[PBEsol] Ge3Si3N8 (space group P-6), Ga substituting for Si, 1 in 6: theoretical maximum gap around the Fermi energy = 3.192 eV, theoretical energy gap between occupied and unoccupied states = 0.000 eV
[r2SCAN] GeSi2 (space group P-1), As at the Ge position (next to 1 Ge and 3 Si), 1 in 8: theoretical maximum gap around the Fermi energy = 0.444 eV, theoretical energy gap between occupied and unoccupied states = 0.000 eV